Calculated properties

crystal  case  method  remark  ΔE$_{TS}$ relative to the clean surface (gas-phase reference for both) [eV]
reaction Ru(Me-amd)2(CO)2* → Ru(Me-amd)(CO)2* + Me-amd* on Ru(0001) precovered with 1.9 Me-amd per nm²  1.59 nm² cell, Me-amd: N,N'-dimethylacetamidinate  r²SCAN+rVV10//rev-vdW-DF2  the same calculation in rev-vdW-DF2 missed its lab check on clean surfaces' barriers; the clean surface was searched harder than the layer; it binds differently on the clean surface  1.31